Calculated properties

a-SiO2 surface, F surface density 4.1 nm⁻², ligand transfer F* + AlCl2(CH3) → Cl* + AlFCl(CH3), which hands Cl to a top Si atom (originally bonded to 3 O and 1 F), 1.45 nm² cell / ωB97M-V//r²SCAN+rVV10 (remark: not checked against measurements; one patch of a glass that a learned potential made; the surface is metastable, as it has a lower form) / adsorption energy before reaction (negative if bound) -0.87 eV / reaction energy (from the separated reactants to the separated products) 0.30 eV / reaction energy (from the separated reactants to the adsorbed products, before desorption) -0.77 eV / desorption energy of the gaseous product 1.08 eV
clean Ge(111)-2×2 with adatoms, reaction B(CH3)3(g) → B(CH3)2* + CH3* (dissociative adsorption; B(CH3)2 goes to the Ge rest atom and CH3 to the Ge adatom) at an adatom and the nearest rest atom (bare Ge and bare Ge), 1.66 nm² cell / HSE06-D3(BJ)//r²SCAN+rVV10 (remark: not checked against measurements) / adsorption energy before reaction (negative if bound) -0.54 eV / reaction energy (from the separated reactants to the product) -0.78 eV / reaction energy (from the separated reactants to the product, at the best site found) -1.07 eV